Compound & Space group & Case & Method & Result \\
\hline
CuPt-ordered InAs0.5P0.5 & - & P self-interstitial & HSE06 & ε(2+/1+) − Ev 0.08 eV; Ec − ε(2+/1+) 0.75 eV; ε(1+/0) − Ev 0.32 eV; Ec − ε(1+/0) 0.51 eV \\
hexagonal calcium monophosphide (CaP) & No. 189 & Si on the P site, crystallographic site 2e, x/a = 0, y/b = 0, z/c = 0.3 & r²SCAN with HSE06 band edges & zero-phonon line for hole capture in charge state -1 0.58 eV; relaxation energy E_rel (hole capture, initial charge -1) 0.22 eV; average vibrational quantum for hole capture by a center of charge -1 35 meV; lower bound on the Huang–Rhys factor S for hole capture in charge state -1 6.4; classical activation barrier to radiationless hole capture at a centre of charge -1 0.14 eV; Eem (radiative h⁺ capture, initial charge -1) 0.36 eV \\
CsBC3BrF9 & P213 & (100) surface, ending in F over 2 F, F and CF, from the bulk band edges & HSE06 & IP 8.40 eV \\
orthorhombic TiPdSi & No. 62 & (2 1 0) face, Si-terminated, with Ti beneath & r2SCAN & outward relaxation of surface Si atoms relative to the slab center 0.01 Å \\
monoclinic PbSe3 & No. 11 & (0 0 1) face, Se-terminated, with Se and Se beneath, from the bulk band edges & r²SCAN+rVV10 & electron affinity 4.50 eV \\
triclinic Ge7Si25 & No. 1 & C on the Ge site, at (0.87, 0.37, 0.75) on Wyckoff site 1a, growth optimized to form this defect & r²SCAN with HSE06 band edges & defect formation energy at the valence band maximum (q = 0) 2.12 eV \\
monoclinic BaHI3O9 & No. 14 & F on the O site, crystallographic site 4e, x/a = 0.34, y/b = 0.7, z/c = 0.74 & r²SCAN with HSE06 band edges & zero-phonon line for hole capture in charge state -1 2.45 eV; relaxation energy E_rel (hole capture, initial charge -1) 1.03 eV; Eem (radiative h⁺ capture, initial charge -1) 1.42 eV; emission linewidth at 300 K for hole capture by the -1 charge state 0.63 eV \\
NbV3O10 & P-4m2 & (102) surface, ending in O over O (out of VO3), half a plane of O, NbO2 (out of NbO3), V (out of VO) and O, from the bulk band edges & HSE06 & electron affinity 6.56 eV \\